Simulation summary

* monoclinic aluminum oxide (Al2O3) in P21/c, (001) facet, 5.0 Å thick film: HSE12s calculated lowest direct bandgap 5.941 eV [measured: bulk Al2O3 (sapphire, R-3c): band gap = 9.0 eV (300 K)]
* HgPF6Br in P1, sheet, 1 layer: HSE12+SOC calculated lowest direct bandgap 4.188 eV
* USbAsO6 in Cm, sheet, 2 layers: rVV10 calculated lowest direct bandgap 1.233 eV
* hexagonal potassium zinc antimonide (KZnSb) in P63/mmc: HSE06 calculated lowest direct bandgap 1.245 eV
* Hf2N2Se in P63/mmc: HSE06 calculated lowest direct bandgap 2.833 eV
* monoclinic calcium lead tin oxide (Ca2PbSnO6) in P21/c, (010) facet, 5.8 Å thick film: HSE06 calculated lowest direct bandgap 2.816 eV
* tetragonal Cd2 Ge1 P4 Sn1 in I-4: r²SCAN calculated lowest direct bandgap 1.007 eV
* ilmenite-type ZnTiO3(10-11) in R-3, 16.7 Å thick film: HISS calculated lowest direct bandgap 5.460 eV [measured: bulk ZnTiO3 (R-3): band gap = 3.06 eV]